Computed values

Crystal; Space group; Method; Volume [Å³ per atom]
HfMoZr; P3m1; r2SCAN meta-GGA; 19.7
CdPRb; P6̄m2; HSE06 hybrid DFT; 30.6
HfTiTa4; F-43m; PET-OMat-S (machine-learned potential); 19.5
AgPd₂V; P4/mmm; r2SCAN meta-GGA; 15.0